At the r²SCAN+U level, the (100) facet of Mn₅O₈ [C2/m, no. 12] (Mn termination above 4 O) shows a tensile surface stress τ averaged over in-plane directions of -2.0 N/m. At the r²SCAN+rVV10 level, the (001) facet of tetragonal HgAg₂I₄ (a half-occupied layer of Ag termination above 2 I) shows a tensile surface stress τ averaged over in-plane directions of 0.2 N/m.